Computed values

## Li2TiGeO5 (space group P4/nmm)
LDA results
calculated energy gap: 3.56 eV

## TiZrCN (space group P4/mmm)
LDA results
near-Fermi-level density of states (DOS, window half-width ≈ 0.2 eV): 0.333 states/eV per atom
mean Fermi velocity ⟨vF⟩: 6.052 10⁵ m/s

## Li4SrP2 (space group R-3m), (10-10) surface plane, 6.1 Å thick
PBE0@PBE results
E_vac − E_CBM: 2.47 eV

## HfZr2N3 (space group I4/mmm), (001) surface plane, 13.7 Å thick
MACE-MPA-0 (machine-learned potential) results
E_surf: 1.38 J/m^2

## ordered Hf0.5Zr0.5S2 (space group P2/m), 2D sheet, 1L
PBE results
IP: 6.48 eV

## PbGe (space group F-43m), bismuth-for-lead substitution, 25% Bi substitution
SCAN results
near-Fermi-level density of states (DOS, window half-width ≈ 0.4 eV): 0.262 states/eV per atom

## HfNbAlC (space group P-3m1), neutral hafnium antisite on the niobium site, 32-atom cell, μi = μi(pure element)
PBEsol results
formation enthalpy: -0.36 eV

## stishovite (SiO2) (space group P42/mnm), (001) surface, 9.4 Å film
HSE06 results
E_vac − E_CBM: 3.44 eV
expt.: SiO2 (amorphous): electron affinity 0.9 eV (298 K)

## Cu2WP2Cl2, neutral chlorine vacancy in a sheet, 28-site supercell
PBEsol0 results
remark: doubtful
IP: 5.59 eV

## PdTe (space group P42/m)
r2SCAN results
near-Fermi-level density of states (DOS, window half-width ≈ 0.4 eV): 0.235 states/eV per atom

## W4SSe7 (space group P3m1), neutral S-on-W antisite (site 4 of 4), 36-atom cell, from the pure elements
PBE+D3(BJ) results
formation enthalpy: 4.42 eV

## CdZn3Se3Te (space group Pmm2)
HSE06@PBE results
calculated energy gap: 1.53 eV

## dihafnium sulfide (space group P63/mmc)
PBE results
near-Fermi-level density of states (DOS, window half-width ≈ 0.2 eV): 0.415 states/eV per atom

## In2GaAl3Sb5As (space group Cm)
HSE06@PBE results
calculated energy gap: 0.83 eV

## ordered Cd0.75Zn0.25Se (space group P3m1)
PET-MAD-S 1.6 (machine-learned potential) results
ΔEf: -0.77 eV atom⁻¹

## YSc2InN4 (space group P2/m)
r2SCAN results
atomic volume: 12.6 Å³ per atom